Computed values

According to LAK on r2SCAN geometries, a Ga atom (bonded to 4 O; 3.93 Å from the defect) at interstitial H (charge +1; as a hydroxyl; nearest metals Zn at 2.4 Å, In at 2.5 Å, Zn at 2.8 Å, Zn at 2.9 Å and Ga at 3.2 Å) in low-density amorphous structure of InGaZnO4 at 4.75 grams per cubic centimetre (remark: such values missed their lab check; a learned potential made the glass; includes a lasting rearrangement of the glass) has a C_Q(⁷¹Ga) of 17.1 MHz.
At the transition-state theory on rev-vdW-DF2 on r2SCAN+rVV10 geometries level, one Ne atom in densified amorphous SiO2 network (remark: not checked against measurements; the glass is a bond-switching model; uncertain by an order of magnitude or more; a real film may be far more permeable) shows a 5-cell median of log₁₀ permeability at 25 °C in the dilute limit, with permeability in mol·m/(m²·s·Pa) of -32.0, a 5-cell median of log₁₀ permeability at 200 °C in the dilute limit, with permeability in mol·m/(m²·s·Pa) of -25.4, a 5-cell median of log₁₀ permeability at 400 °C in the dilute limit, with permeability in mol·m/(m²·s·Pa) of -22.0 and a 5-cell median of log₁₀ permeability at 900 °C in the dilute limit, with permeability in mol·m/(m²·s·Pa) of -18.5.
According to RPBE//rev-vdW-DF2, CCOH* → CCO* + H* on Ru(10-15) (remark: not checked against measurements) has a reaction energy E_rxn, non-interacting separate adsorbates of -0.28 eV.